First-principles data

Formula & Space group & System & Method & IP [eV] \\
\hline
Bi1 Se1 Te1 & C2/m & (101̄)-oriented surface, terminated by Te over Bi, from the bulk band edges & hybrid DFT (HSE06) & 5.08 \\
Mo1 Nb1 O6 Sr2 & C2/m & (100)-oriented surface, terminated by 2 O over NbMo, from the bulk band edges & r²SCAN+U & 4.13 \\
Ba1 Mn1 O2 Se1 & Cmcm & (131)-oriented surface, terminated by MnO over O, from the bulk band edges & DFT (r2SCAN) & 4.87 \\
SrV(AsO4)2 & C2/m & (001) surface, ending in half a plane of Sr over O, from the bulk band edges & r²SCAN+U & 4.58 \\